Computed values

C-type (bixbyite) In2O3(111) without adsorbates, surface In atom (bonded to 5 O, and to N of the adsorbate; 1.0 Å below the adsorbate-free surface's top heavy atom; one of 2 alike) beside intact adsorbed HfCp(NMe2)3, coverage 0.56 per nm²
functional: r2SCAN+rVV10
remark: at best metastable, as a reacted form is lower
shortest bond length In-O: 2.15 Å
longest bond length In-O: 2.31 Å
bond length In-N (to the adsorbate): 2.32 Å